Computed values

According to HSE06 on r²SCAN geometries, an O atom (neighbours Ga at 1.94 Å (which has 3 O), Zn at 2.10 Å (4 O), In at 2.22 Å (4 O), In at 2.35 Å (5 O); H at 1.90 Å; 1.9 Å from the defect) at an O vacancy holding two H (charge +1; as two H on metals; the missing O was bonded to 2 In and 1 Ga; nearest metals Ga at 1.7 Å, In at 2.0 Å, In at 2.4 Å, Ga at 3.3 Å and Zn at 3.9 Å) in amorphous InGaZnO4 of low density (4.75 g/cm³) (remark: a learned potential made the glass; the structure isn't a minimum in HSE06; this form is never the stable one in HSE06) has an isotropic ¹⁷O hyperfine coupling of -85.0 MHz, a principal ¹⁷O hyperfine value (smallest in size) of -51.0 MHz, a principal ¹⁷O hyperfine value (middle in size) of -52.0 MHz and a principal ¹⁷O hyperfine value (largest in size) of -152 MHz.